Simulation summary

formula & space group & functional & density [g cm⁻³] & signed distance to the hull of all other phases (positive above) [meV/atom] & cohesive energy [eV per atom] & total density of states (TDOS) at E$_F$ [per eV per atom] \\
\hline
NbMn$_3$Os & No. 4 & r2SCAN meta-GGA & 9.25 & 126 & 4.86 & 0.63 \\